{"formula": "Cu(111) (clean) vs. a-SiO2 (4.1 OH nm⁻²)", "case": "initial uptake of (cyclopentadienyl)tris(dimethylamido)hafnium after the inhibitor benzenethiol (100 Pa; a full layer wherever it stays), precursor at 10 Pa", "xc": "transition-state theory on rev-vdW-DF2//r²SCAN+rVV10 (no better than guessing on published processes)", "remark": "this method missed its lab check on sticking probabilities; first steps on ideal surfaces, not a film's selectivity; one patch of a glass that a learned potential made; the limits are for a further step that takes 1 s or no time; the slab has a lower form; this approach missed its lab check on selectivity; uptake on Cu(111) is rough", "log10 uptake-rate ratio, Cu(111) over SiO2, at 150 °C (lower bound)": -41.0, "log10 uptake-rate ratio, Cu(111) over SiO2, at 250 °C (lower bound)": -34.4, "upper limit of log10 of the uptake rate on Cu(111) over that on SiO2 at 150 °C": -18.0, "upper limit of log10 of the uptake rate on Cu(111) over that on SiO2 at 250 °C": -15.8}